Calculated properties

[r2SCAN+rVV10] La2AuSb4 (P-4m2, no. 115): ε″ (interband, 0.5 eV) = 28, ε″ (interband, 0.75 eV) = 28, ε″ (interband, 1 eV) = 21, ε″ (interband, 1.25 eV) = 11, ε″ (interband, 1.5 eV) = 10, ε″ (interband, 2 eV) = 9.4
[r2SCAN+rVV10] LaYSbTe (R3m, no. 160): ε″ (interband, 0.5 eV) = 2.9, ε″ (interband, 0.75 eV) = 1.1, ε″ (interband, 1 eV) = 0.54, ε″ (interband, 1.25 eV) = 0.55, ε″ (interband, 1.5 eV) = 1.1, ε″ (interband, 2 eV) = 4.5
[r2SCAN] HfRhPtIn (I-4m2, no. 119): ε″ (interband, 3 eV) = 17, ε″ (interband, 5 eV) = 12
[r2SCAN] Hf3Tc2In (P4/mmm, no. 123): ε″ (interband, 0.5 eV) = 7.5, ε″ (interband, 0.75 eV) = 23, ε″ (interband, 1 eV) = 21, ε″ (interband, 1.25 eV) = 14, ε″ (interband, 1.5 eV) = 15, ε″ (interband, 2 eV) = 26
[r2SCAN] YRh4Sn6 (I-42m, no. 121): ε″ (interband, 3 eV) = 17, ε″ (interband, 5 eV) = 11
[r2SCAN] Hf2ZrSe (Cmcm): ε″ (interband, 3 eV) = 16, ε″ (interband, 5 eV) = 9.3
[r2SCAN] Hf10NbAlSb4 (I422): ε″ (interband, 3 eV) = 14, ε″ (interband, 5 eV) = 9.6
[r2SCAN] SrRh2Ga2B (P4/mmm): ε″ (interband, 0.5 eV) = 20, ε″ (interband, 0.75 eV) = 21, ε″ (interband, 1 eV) = 32, ε″ (interband, 1.25 eV) = 21, ε″ (interband, 1.5 eV) = 19, ε″ (interband, 2 eV) = 9.6
[r2SCAN] Pt2AuIn (Pmmm, no. 47): ε″ (interband, 3 eV) = 11, ε″ (interband, 5 eV) = 6.3
[r2SCAN] La2PtAg3 (Pmm2, no. 25): ε″ (interband, 0.5 eV) = 55, ε″ (interband, 0.75 eV) = 50, ε″ (interband, 1 eV) = 35, ε″ (interband, 1.25 eV) = 26, ε″ (interband, 1.5 eV) = 17, ε″ (interband, 2 eV) = 9.8
[r2SCAN] HfPd6Bi (P4/mmm, no. 123): ε″ (interband, 3 eV) = 18, ε″ (interband, 5 eV) = 7.8
[r2SCAN] Ti4InC2 (R-3m, no. 166): ε″ (interband, 3 eV) = 16, ε″ (interband, 5 eV) = 8.3
[r2SCAN] TaNb5W2 (I4/mmm): ε″ (interband, 3 eV) = 20, ε″ (interband, 5 eV) = 24
[r2SCAN] Y3Rh9Sn3B2 (P-62m, no. 189): ε″ (interband, 0.5 eV) = 28, ε″ (interband, 0.75 eV) = 32, ε″ (interband, 1 eV) = 37, ε″ (interband, 1.25 eV) = 32, ε″ (interband, 1.5 eV) = 26, ε″ (interband, 2 eV) = 20
[r2SCAN] Ba2Au3Bi (Fmmm, no. 69): ε″ (interband, 3 eV) = 8.3, ε″ (interband, 5 eV) = 5.7
[r2SCAN] Ba4Sn5Ge2 (P2/m, no. 10): ε″ (interband, 3 eV) = 11, ε″ (interband, 5 eV) = 6.8
[r2SCAN+rVV10] LaScSb (P4/nmm, no. 129): ε″ (interband, 3 eV) = 11, ε″ (interband, 5 eV) = 6.8
[r2SCAN] Mo2NiRh6 (C2/m, no. 12): ε″ (interband, 3 eV) = 26, ε″ (interband, 5 eV) = 6.3
[r2SCAN] ZrV2Al5 (I4/mmm, no. 139): ε″ (interband, 0.5 eV) = 67, ε″ (interband, 0.75 eV) = 48, ε″ (interband, 1 eV) = 29, ε″ (interband, 1.25 eV) = 24, ε″ (interband, 1.5 eV) = 25, ε″ (interband, 2 eV) = 22
[r2SCAN] CaPt2Si2 (I4/mmm, no. 139): ε″ (interband, 3 eV) = 5.4, ε″ (interband, 5 eV) = 5.3
[r2SCAN] CaIn4Ga2 (P4/nbm, no. 125): ε″ (interband, 3 eV) = 15, ε″ (interband, 5 eV) = 3.7
[r2SCAN] Pt6Cu5Si (Cmmm, no. 65): ε″ (interband, 3 eV) = 13, ε″ (interband, 5 eV) = 6.0
[r2SCAN] Ti5PtSb3 (P6_3/mcm, no. 193): ε″ (interband, 3 eV) = 12, ε″ (interband, 5 eV) = 11
[r2SCAN] Ti2Pd9Sn (P4/mmm): ε″ (interband, 3 eV) = 21, ε″ (interband, 5 eV) = 6.3
[r2SCAN] ScRu2SiC (Cmcm, no. 63): ε″ (interband, 3 eV) = 13, ε″ (interband, 5 eV) = 11
[r2SCAN+rVV10] Sn6SbSe3S2 (C2/m, no. 12): ε″ (interband, 3 eV) = 18, ε″ (interband, 5 eV) = 4.8
[r2SCAN] LaMg2 (P6/mmm, no. 191): ε″ (interband, 0.5 eV) = 65, ε″ (interband, 0.75 eV) = 57, ε″ (interband, 1 eV) = 41, ε″ (interband, 1.25 eV) = 33, ε″ (interband, 1.5 eV) = 35, ε″ (interband, 2 eV) = 18
[r2SCAN] EuGaGe (P6_3/mmc, no. 194): ε″ (interband, 3 eV) = 15, ε″ (interband, 5 eV) = 8.5
[r2SCAN] Sc3Ru4Al (Pmmm, no. 47): ε″ (interband, 0.5 eV) = 100, ε″ (interband, 0.75 eV) = 51, ε″ (interband, 1 eV) = 25, ε″ (interband, 1.25 eV) = 15, ε″ (interband, 1.5 eV) = 11, ε″ (interband, 2 eV) = 6.4
[r2SCAN] CaPd4Ga2Al (R-3m): ε″ (interband, 3 eV) = 5.5, ε″ (interband, 5 eV) = 5.5
[r2SCAN] K2AgPdF6 (Fm-3m, no. 225): ε″ (interband, 0.5 eV) = 7.6, ε″ (interband, 0.75 eV) = 1.5, ε″ (interband, 1 eV) = 1.1, ε″ (interband, 1.25 eV) = 1.4, ε″ (interband, 1.5 eV) = 1.0, ε″ (interband, 2 eV) = 0.40
[r2SCAN] Ni9SnGe2 (P4/mmm, no. 123): ε″ (interband, 3 eV) = 8.7, ε″ (interband, 5 eV) = 9.0